Simulation summary

With PBE, we obtain for calcium lead niobium oxide (CaPbNb$_{2}$O$_{6}$) in Amm2 (-4.5% uniaxial strain along [100]) a density of states within about 0.2 eV of the Fermi level of 0.320 states/eV per atom.
Calculations on cubic ReO$_{3}$ (at 10 GPa) with optB88-vdW (remark: doubtful) yield a density of states within about 0.2 eV of the Fermi level of 0.211 states/eV per atom.